Calculated properties

Ba2IrO4 (#139), face: (0 0 1)
functional: a learned potential, on slabs that it relaxed and DFT didn't
weighted surface energy ⟨γ⟩ from the Wulff construction (slabs optimised with an ML potential, not with DFT): 0.87 J/m2
percentage area of the dominant form in the equilibrium habit, from slabs optimised with a machine-learned interatomic potential and not DFT: 45 %
equilibrium morphology flatness from MLFF-optimised slabs without DFT re-optimisation: 1.54
elongation of the Wulff construction from slabs optimized with a machine learning interatomic potential but not with DFT: 1
Wulff particle sphericity Ψ (surface slabs relaxed by a machine-learning force field, not DFT): 0.84
relative area of the {001} form in the equilibrium morphology (slabs optimised with a machine-learning force field, not by DFT): 45.4 %

Cr8O21 (#2)
functional: a learned potential, on slabs that it relaxed and DFT didn't
weighted surface energy ⟨γ⟩ from the Wulff construction (slabs optimised with an ML potential, not with DFT): 0.43 J/m2
percentage area of the dominant form in the equilibrium habit, from slabs optimised with a machine-learned interatomic potential and not DFT: 31 %
equilibrium morphology flatness from MLFF-optimised slabs without DFT re-optimisation: 1.44
elongation of the Wulff construction from slabs optimized with a machine learning interatomic potential but not with DFT: 1.11
Wulff particle sphericity Ψ (surface slabs relaxed by a machine-learning force field, not DFT): 0.88

MgRuO4 (#65)
functional: a learned potential, on slabs that it relaxed and DFT didn't
weighted surface energy ⟨γ⟩ from the Wulff construction (slabs optimised with an ML potential, not with DFT): 1.05 J/m2
percentage area of the dominant form in the equilibrium habit, from slabs optimised with a machine-learned interatomic potential and not DFT: 38.4 %
equilibrium morphology flatness from MLFF-optimised slabs without DFT re-optimisation: 1.06
elongation of the Wulff construction from slabs optimized with a machine learning interatomic potential but not with DFT: 1.07
Wulff particle sphericity Ψ (surface slabs relaxed by a machine-learning force field, not DFT): 0.95

orthorhombic calcium titanium trioxide (#62)
functional: a learned potential, on slabs that it relaxed and DFT didn't
weighted surface energy ⟨γ⟩ from the Wulff construction (slabs optimised with an ML potential, not with DFT): 1.30 J/m2
percentage area of the dominant form in the equilibrium habit, from slabs optimised with a machine-learned interatomic potential and not DFT: 48 %
equilibrium morphology flatness from MLFF-optimised slabs without DFT re-optimisation: 1.01
elongation of the Wulff construction from slabs optimized with a machine learning interatomic potential but not with DFT: 1.006
Wulff particle sphericity Ψ (surface slabs relaxed by a machine-learning force field, not DFT): 0.93

Li2GeOS2 (#36)
functional: a learned potential, on slabs that it relaxed and DFT didn't
weighted surface energy ⟨γ⟩ from the Wulff construction (slabs optimised with an ML potential, not with DFT): 0.37 J/m2
percentage area of the dominant form in the equilibrium habit, from slabs optimised with a machine-learned interatomic potential and not DFT: 45 %
equilibrium morphology flatness from MLFF-optimised slabs without DFT re-optimisation: 1.953
elongation of the Wulff construction from slabs optimized with a machine learning interatomic potential but not with DFT: 1.58
Wulff particle sphericity Ψ (surface slabs relaxed by a machine-learning force field, not DFT): 0.80

Nb3Si (#82)
functional: a learned potential, on slabs that it relaxed and DFT didn't
weighted surface energy ⟨γ⟩ from the Wulff construction (slabs optimised with an ML potential, not with DFT): 2.764 J/m2
percentage area of the dominant form in the equilibrium habit, from slabs optimised with a machine-learned interatomic potential and not DFT: 13 %
equilibrium morphology flatness from MLFF-optimised slabs without DFT re-optimisation: 1
elongation of the Wulff construction from slabs optimized with a machine learning interatomic potential but not with DFT: 1.02
Wulff particle sphericity Ψ (surface slabs relaxed by a machine-learning force field, not DFT): 0.98

L10 FePd (P4/mmm), face: (0 0 1)
functional: a learned potential, on slabs that it relaxed and DFT didn't
weighted surface energy ⟨γ⟩ from the Wulff construction (slabs optimised with an ML potential, not with DFT): 2.19 J/m2
percentage area of the dominant form in the equilibrium habit, from slabs optimised with a machine-learned interatomic potential and not DFT: 42 %
equilibrium morphology flatness from MLFF-optimised slabs without DFT re-optimisation: 1
elongation of the Wulff construction from slabs optimized with a machine learning interatomic potential but not with DFT: 1.026
Wulff particle sphericity Ψ (surface slabs relaxed by a machine-learning force field, not DFT): 0.97
relative area of the {001} form in the equilibrium morphology (slabs optimised with a machine-learning force field, not by DFT): 3 %

BaZn2O3 (#36)
functional: a learned potential, on slabs that it relaxed and DFT didn't
weighted surface energy ⟨γ⟩ from the Wulff construction (slabs optimised with an ML potential, not with DFT): 0.97 J/m2
percentage area of the dominant form in the equilibrium habit, from slabs optimised with a machine-learned interatomic potential and not DFT: 31 %
equilibrium morphology flatness from MLFF-optimised slabs without DFT re-optimisation: 1.15
elongation of the Wulff construction from slabs optimized with a machine learning interatomic potential but not with DFT: 1.2
Wulff particle sphericity Ψ (surface slabs relaxed by a machine-learning force field, not DFT): 0.92

RuNbO4 (#65)
functional: a learned potential, on slabs that it relaxed and DFT didn't
weighted surface energy ⟨γ⟩ from the Wulff construction (slabs optimised with an ML potential, not with DFT): 1.477 J/m2
percentage area of the dominant form in the equilibrium habit, from slabs optimised with a machine-learned interatomic potential and not DFT: 24 %
equilibrium morphology flatness from MLFF-optimised slabs without DFT re-optimisation: 1.31
elongation of the Wulff construction from slabs optimized with a machine learning interatomic potential but not with DFT: 1.02
Wulff particle sphericity Ψ (surface slabs relaxed by a machine-learning force field, not DFT): 0.94

ScPd12B6 (#36)
functional: a learned potential, on slabs that it relaxed and DFT didn't
weighted surface energy ⟨γ⟩ from the Wulff construction (slabs optimised with an ML potential, not with DFT): 1.78 J/m2
percentage area of the dominant form in the equilibrium habit, from slabs optimised with a machine-learned interatomic potential and not DFT: 12 %
equilibrium morphology flatness from MLFF-optimised slabs without DFT re-optimisation: 1.01
elongation of the Wulff construction from slabs optimized with a machine learning interatomic potential but not with DFT: 1.02
Wulff particle sphericity Ψ (surface slabs relaxed by a machine-learning force field, not DFT): 0.98

RbBiO2 (#15)
functional: a learned potential, on slabs that it relaxed and DFT didn't
weighted surface energy ⟨γ⟩ from the Wulff construction (slabs optimised with an ML potential, not with DFT): 0.35 J/m2
percentage area of the dominant form in the equilibrium habit, from slabs optimised with a machine-learned interatomic potential and not DFT: 35 %
equilibrium morphology flatness from MLFF-optimised slabs without DFT re-optimisation: 1.33
elongation of the Wulff construction from slabs optimized with a machine learning interatomic potential but not with DFT: 1.38
Wulff particle sphericity Ψ (surface slabs relaxed by a machine-learning force field, not DFT): 0.882

MnCoB3 (#63)
functional: a learned potential, on slabs that it relaxed and DFT didn't
weighted surface energy ⟨γ⟩ from the Wulff construction (slabs optimised with an ML potential, not with DFT): 2.41 J/m2
percentage area of the dominant form in the equilibrium habit, from slabs optimised with a machine-learned interatomic potential and not DFT: 63 %
equilibrium morphology flatness from MLFF-optimised slabs without DFT re-optimisation: 1.071
elongation of the Wulff construction from slabs optimized with a machine learning interatomic potential but not with DFT: 1.11
Wulff particle sphericity Ψ (surface slabs relaxed by a machine-learning force field, not DFT): 0.92